## gas-phase dissociative ionization e⁻ + MoO2Et → Mo(O)Et⁺ (rearranged) + O + 2 e⁻
B2GP-PLYP-D3(BJ)//ωB97X-D3(BJ) results
remark: not checked against measurements; a ground state's spin is unsure
thermodynamic energy threshold E_thr at 0 K: 14.08 eV

## gas-phase dissociative electron attachment e⁻ + C2F5CH=CH2 → CH2CHCF2⁻ + CF3, parent molecule: 3,3,4,4,4-pentafluoro-1-butene
ωB97M-V//ωB97X-D3(BJ) results
remark: not checked against measurements
thermodynamic energy threshold E_thr at 0 K: 2.94 eV

## electron-impact dissociative attachment of MgClBr gas forming MgBr and Cl⁻
B2GP-PLYP-D3(BJ)//ωB97X-D3(BJ) results
remark: not checked against measurements
thermodynamic energy threshold E_thr at 0 K: 1.11 eV

## electron-impact dissociative attachment of WBr3 gas forming WBr2 and Br⁻
ωB97M-V//ωB97X-D3(BJ) results
remark: not checked against measurements
thermodynamic energy threshold E_thr at 0 K: 0.49 eV

## F-loss channel forming SnF(OH)⁻ in DEA to gaseous SnF2(OH)
B2GP-PLYP-D3(BJ)//ωB97X-D3(BJ) results
remark: not checked against measurements
thermodynamic energy threshold E_thr at 0 K: 1.86 eV

## the gas-phase dissociative electron attachment e⁻ + WF2(OH) → WF(OH) + F⁻
r²SCAN-D4//ωB97X-D3(BJ) results
remark: not checked against measurements; a ground state's spin is unsure
thermodynamic energy threshold E_thr at 0 K: 2.52 eV

## gas-phase ion-pair formation e⁻ + ZnCl(NMe2) → Zn(NMe2)⁺ + Cl⁻ + e⁻
B2GP-PLYP-D3(BJ)//ωB97X-D3(BJ) results
remark: not checked against measurements
thermodynamic energy threshold E_thr at 0 K: 8.27 eV

## gas-phase dissociative ionization e⁻ + SiCl3(dmp) → SiCl2(dmp)⁺ + Cl + 2 e⁻, dmp: 3-dimethylaminopropyl
ωB97M-V//ωB97X-D3(BJ) results
remark: not checked against measurements
thermodynamic energy threshold E_thr at 0 K: 9.05 eV